DFT results

a (110)-oriented cubic boron monoarsenide surface (No. 216) (11.9 Å thin film) was studied in DFT-LDA, where its surface energy equals 1.88 J m⁻². The (010) surface of CaC2-II (C2/c) (8.2 Å film) was studied in DFT-LDA (remark: doubtful: it includes the strain energy of another functional's geometry), where its surface energy equals 1.09 J m⁻².